DFT results

bare amorphous InGaZnO4, O atom (bonded to Ru, and to In of the surface) of intact adsorbed RuO4, coverage 0.86 per nm²
functional: HSE06 ΔSCF on r2SCAN+rVV10 geometries
remark: not checked against measurements; one small patch, and a learned potential made the glass; less sure, as electrons probably drifted into a level that the hole pulls down
ΔEB(O 1s) relative to Ru-bonded O in RuO₄ gas: -2.71 eV